DFT results

| crystal | symmetry | theory | remark | result |
|---|---|---|---|---|
| Ag₂LiS₃SeV | Cm | HSE06 | doubtful | CBM effective mass 2.61 m0 |
| Ca₂HgI₄ (calcium mercury iodide) | R-3m | evGW0@r²SCAN | - | calculated largest gap near EF 5.576 eV; calculated energy separation between the highest filled and lowest empty states 5.576 eV |